DFT results

With r²SCAN, we obtain for TaNbCo3Al3 in P4mm, No. 99 a lattice parameter a of 3.854 Å and a unit-cell parameter c of 7.581 Å.
Calculations on TiV5W6 in Immm, No. 71 with r²SCAN yield a lattice parameter a of 4.350 Å, a unit-cell edge length b of 6.165 Å, a unit-cell parameter c of 13.10 Å, a mass density of 13.29 g/cm3, an average nearest-neighbor distance of 2.652 Å and a shortest interatomic distance of 2.646 Å.